low-cristobalite SiO2(101) carrying 4.9 single (Q³) SiOH groups per 100 Å², reaction O-Sn(iPr)(NMe2)2* + H2O → O-Sn(iPr)(NMe2)(OH)* + HNMe2 (co-reactant's ligand exchange; following O-H* + Sn(iPr)(NMe2)3 → O-Sn(iPr)(NMe2)2* + HNMe2; the grafted Sn is bonded to one O of the surface), lateral cell size 1.63 nm² / rev-vdW-DF2//r2SCAN+rVV10 (remark: not checked against measurements) / reactant adsorption energy (negative if bound) -0.65 eV / ΔE_rxn (separated reactants → separated products) -0.06 eV / final-state energy with the by-product desorbed, referenced to the isolated reactants (best site found) -0.28 eV / reaction energy from isolated reactants to adsorbed products (before desorption) -0.71 eV / desorption energy of the gas-phase product 0.65 eV